Computed values

| formula | system | functional | remark | Zn 1s XPS binding energy shift (initial-state approximation) referenced to the mean of all Zn sites in the defect-free film [eV] | initial-state Zn 1s core-level binding energy shift relative to the same atom in the defect-free structure [eV] |
|---|---|---|---|---|---|
| amorphous InGaZnO4 | Zn atom (with a share of the trapped electrons; neighbours O at 1.97, 2.04 and 2.05 Å; nearest metal Ga at 2.50 Å; 4.31 Å from the defect) at interstitial H (charge -1; as a hydroxyl; nearest metals Ga at 2.2 Å, Zn at 2.3 Å, Ga at 2.7 Å, Ga at 2.7 Å and In at 3.0 Å) | DFT-r2SCAN | not checked against measurements; a learned potential made the glass; metals trap two of the electrons, and in HSE06 such forms are almost never as stable as charge +1; without the cell's charged background, about 0.2 eV higher per unit of positive charge; with the core hole its sign may differ | 0.94 | 0.74 |